DFT results

tetragonal Ir2Ni4In2C [No. 123], neutral C vacancy, 36-atom cell, from the pure elements; HSE06 hybrid DFT (remark: doubtful: it includes the strain energy of another functional's geometry); defect formation enthalpy ΔHf: 1.19 eV
monoclinic CsKNiC4N4 [No. 15], neutral K vacancy, 44-atom cell, from the pure elements; DFT-LDA (remark: doubtful: it includes the strain energy of another functional's geometry); defect formation enthalpy ΔHf: 4.96 eV
YNiP [P63/mmc], neutral Y-on-Ni antisite, 36-atom cell, from the pure elements; r2SCAN meta-GGA; defect formation enthalpy ΔHf: 3.63 eV
rhombohedral Sc2Ni3Sn2 [No. 160], neutral Ni vacancy (8-fold site), 28-atom cell, from the pure elements; MACE-MPA-0 (machine-learned potential) (remark: doubtful: a label or description may not fit the structure that was computed); defect formation enthalpy ΔHf: 1.00 eV
trigonal actinium oxide [No. 164], neutral interstitial O, 30-atom cell, Ac-rich; DFT (PBEsol); defect formation enthalpy ΔHf: 5.80 eV
monoclinic Ca2AlGeP [No. 11], neutral Ge vacancy, 30-atom cell, from the pure elements; PET-OMat-S (machine-learned potential); defect formation enthalpy ΔHf: 1.99 eV
Ga2Al2P3As [C2], neutral Al vacancy, 32-atom cell, from the pure elements; PET-OMat-S (machine-learned potential); defect formation enthalpy ΔHf: 4.43 eV
Ta3Mo2 [R-3m], neutral Mo vacancy, 35-atom cell, Ta-rich; r2SCAN meta-GGA; defect formation enthalpy ΔHf: 3.11 eV
monoclinic Sr3Zn8Ga3 [No. 12], neutral B interstitial, 28-atom cell, from the pure elements; WC (remark: doubtful: it includes the strain energy of another functional's geometry); defect formation enthalpy ΔHf: 0.08 eV
monoclinic Na2AcYS4 [No. 10], neutral Ac vacancy, 32-atom cell, from the pure elements; r2SCAN+D3(BJ); defect formation enthalpy ΔHf: 10.47 eV
orthorhombic zinc metavanadate [No. 38], neutral interstitial Zn, 36-atom cell, from the pure elements; HSE06 hybrid DFT (remark: doubtful: it includes the strain energy of another functional's geometry); defect formation enthalpy ΔHf: -2.66 eV
La2FeZnO6 [R-3], neutral O vacancy, 40-atom cell, from the pure elements; DFT (PBEsol) (remark: doubtful); defect formation enthalpy ΔHf: 3.65 eV
trigonal K2MgCoH6 [No. 147], neutral interstitial H, 30-atom cell, from the pure elements; r2SCAN meta-GGA; defect formation enthalpy ΔHf: -0.38 eV
tetragonal Au5AgSb [No. 123], neutral Au-on-Ag antisite defect, 28-atom cell, from the pure elements; HSE06 hybrid DFT (remark: doubtful: it includes the strain energy of another functional's geometry); defect formation enthalpy ΔHf: 0.14 eV
Ti3AgAl4 [P2/m], neutral Ag vacancy, 32-atom cell, from the pure elements; BEEF-vdW (remark: doubtful: it includes the strain energy of another functional's geometry); defect formation enthalpy ΔHf: 0.63 eV
orthorhombic MnAu14Ge [No. 38], neutral interstitial Au, 32-atom cell, from the pure elements; HSE06 hybrid DFT (remark: doubtful: it includes the strain energy of another functional's geometry); defect formation enthalpy ΔHf: 1.75 eV
La2PdNi3Ga4 [P-4m2], neutral Ga vacancy (site 2 of 3), 30-atom cell, from the pure elements; HSE06 hybrid DFT (remark: doubtful: it includes the strain energy of another functional's geometry); defect formation enthalpy ΔHf: 2.25 eV
monoclinic Y3Sc4AlN8 [No. 3], neutral N vacancy (next to 1 Al, 2 Sc and 3 Y), 32-atom cell, from the pure elements; DFT (PBEsol) (remark: doubtful); defect formation enthalpy ΔHf: 3.13 eV
Ni5SiSe2, neutral Ni-on-Se antisite in a sheet, 32-atom cell, from the pure elements; optB86b-vdW (remark: doubtful: it includes the strain energy of another functional's geometry); defect formation enthalpy ΔHf: 2.92 eV
KGeCl3 [P-1], neutral Cl vacancy (2-fold site), 30-atom cell, from the pure elements; PET-OMat-S+D3(BJ) (machine-learned potential); defect formation enthalpy ΔHf: 3.15 eV
orthorhombic ordered Sn0.2Ge0.4Si0.4 [No. 44], neutral Ge-on-Sn antisite defect (site 2 of 2), 30-atom cell, from the pure elements; r2SCAN meta-GGA; defect formation enthalpy ΔHf: -0.26 eV
cubic rubidium hexafluorotitanate [No. 225], neutral Ti vacancy, 36-atom cell, from the pure elements; SevenNet-0 (machine-learned potential); defect formation enthalpy ΔHf: 18.24 eV
YPd5Si [P4/mmm], neutral Si-on-Pd antisite (11-fold site), 28-atom cell, from the pure elements; r2SCAN meta-GGA; defect formation enthalpy ΔHf: 1.93 eV
Hg3Zn4S7 [I-4m2], neutral Hg-on-Zn antisite (site 2 of 2), 28-atom cell, from the pure elements; HSE06 hybrid DFT (remark: doubtful: it includes the strain energy of another functional's geometry); defect formation enthalpy ΔHf: 1.55 eV